First-principles data

- Zn₂CdBeS₂Te₂ [Pm, No. 6]: PET-OMAD-S+D3(BJ) (machine-learned potential) energy of mixing from Cd3BeS2Te2 and Zn3BeS2Te2 in the Pm structure -2.081 meV/atom